Calculated properties

PET-OMAD-S (machine-learned potential) gives the (010) face of CuCd2InSe4 in Cm, no. 8 (6.3 Å thick film) a surface energy of 0.35 J/m².
HSE06 predicts that the (110) face of RuRhAl2 in Fm-3m, no. 225 (4.2 Å thick film) (remark: doubtful: it includes the strain energy of another functional's geometry) has a surface energy of 2.60 J/m².
HSE06 gives the (001) surface of CoPd2 in C2/m (5.9 Å film) (remark: doubtful: it includes the strain energy of another functional's geometry) a surface energy of 1.03 J/m².
PET-OMat-S (machine-learned potential) predicts that the (100) face of MoRh2 in Pnma, no. 62 (4.7 Å thick film) has a surface energy of 2.45 J/m².
MS0 gives the (100) face of ordered Mg0.2Cd0.2Zn0.6Te in Imm2, no. 44 (8.8 Å thick film) (remark: doubtful: it includes the strain energy of another functional's geometry) a surface energy of 0.29 J/m².
BEEF-vdW predicts that the (10-11) face of Pd6AuIn8 in R-3, no. 148 (12.5 Å thick film) (remark: doubtful: it includes the strain energy of another functional's geometry) has a surface energy of 0.88 J/m².
HSE06 predicts that the (11-20) face of Sc3HfPd4 in R-3m, no. 166 (11.6 Å thick film) (remark: doubtful: it includes the strain energy of another functional's geometry) has a surface energy of 1.32 J/m².
r2SCAN gives the (111) surface of Rb2PdF6 in Fm-3m (14.8 Å film) a surface energy of 0.13 J/m².
vdW-DF predicts that the (11-20) face of FeIr2Pd in R-3m, no. 166 (4.0 Å thick film) (remark: doubtful: it includes the strain energy of another functional's geometry) has a surface energy of 2.32 J/m².
r2SCAN+rVV10 gives the (10-10) face of MoNi5 in P-62m, no. 189 (15.1 Å thick film) a surface energy of 3.03 J/m².
PET-OMat-S (machine-learned potential) predicts that the (100) face of SrCo2N2 in I4/mcm, no. 140 (12.0 Å thick film) has a surface energy of 1.82 J/m².
PET-OMat-S (machine-learned potential) gives the (100) face of Y2ZrP3 in I4/mmm, no. 139 (5.8 Å thick film) a surface energy of 1.49 J/m².
PBEsol gives the (101) face of RuRh4Al5 in P4/mmm, no. 123 (5.8 Å thick film) a surface energy of 2.92 J/m².
MACE-MPA-0 (machine-learned potential) gives the (10-10) face of Mg4Pd2Ag3 in P-3m1, no. 164 (7.8 Å thick film) a surface energy of 1.05 J/m².
HSE06 gives the (11-20) face of Ba2PtPdGa6 in R-3m, no. 166 (6.5 Å thick film) (remark: doubtful: it includes the strain energy of another functional's geometry) a surface energy of 0.82 J/m².
r2SCAN predicts that the (110) face of BaPdS2 in Cmcm, no. 63 (5.7 Å thick film) has a surface energy of 0.41 J/m².
WC predicts that the (110) face of Y5Au4Al in P4/mmm, no. 123 (10.1 Å thick film) (remark: doubtful: it includes the strain energy of another functional's geometry) has a surface energy of 1.13 J/m².
PBEsol gives the (100) face of TaMo in C2/m, no. 12 (7.9 Å thick film) a surface energy of 3.23 J/m².
HSE06 predicts that the (100) face of BaNiSi in P4/nmm, no. 129 (6.0 Å thick film) (remark: doubtful: it includes the strain energy of another functional's geometry) has a surface energy of 0.77 J/m².
PET-OMAD-S (machine-learned potential) gives the (010) face of Zr4BTe4 in C2/m, no. 12 (3.7 Å thick film) a surface energy of 1.08 J/m².
WC gives the (11-20) face of ordered AlP0.25As0.75 in P3m1, no. 156 (6.0 Å thick film) (remark: doubtful: it includes the strain energy of another functional's geometry) a surface energy of 0.81 J/m².
HSE12 gives the (110) surface of MnPd3Al4 in P4/mmm (10.5 Å film) (remark: doubtful: it includes the strain energy of another functional's geometry) a surface energy of 1.15 J/m².
PET-OMat-S (machine-learned potential) gives the (010) face of HfCoAs in Pnma, no. 62 (9.4 Å thick film) a surface energy of 1.71 J/m².
SevenNet-l3i5 (machine-learned potential) gives the (11-20) face of BaRhO6I in P312, no. 149 (10.5 Å thick film) a surface energy of 0.53 J/m².